Calculated properties

| crystal | case | theory | remark | result |
|---|---|---|---|---|
| N vacancy complexed with added fluorine near the interface of a Si$_{3}$N$_{4}$ film with its Si(001) substrate | 3.7 angstroms inside the Si$_{3}$N$_{4}$ (amorphous) from interface 1 | HISS | one site in one model; not checked against measurements | passivation reaction energy (negative if exothermic) exchanging atoms with F2 molecules (Fermi level at mid-gap of Si) -4.66 eV; passivation reaction energy (negative if exothermic) from HF, releasing 1/2 H2 (Fermi level at mid-gap of Si) -1.62 eV |
| an Al dangling bond (backed by three N) with added F near the interface of Si3N4 on the polar faces of Al0.25Ga0.75N | 0.7 Å into the Al0.25Ga0.75N from interface 1, the metal face, (0001), of Al0.25Ga0.75N against Si3N4 | HISS | one site in one model; the site was built around H, so may be tight; a lower structure may be missing; not checked against measurements | passivation reaction energy (negative if exothermic) exchanging atoms with F2 molecules (Fermi level at mid-gap of Al0.25Ga0.75N) -4.94 eV; passivation reaction energy (negative if exothermic) from HF, releasing 1/2 H2 (Fermi level at mid-gap of Al0.25Ga0.75N) -1.90 eV |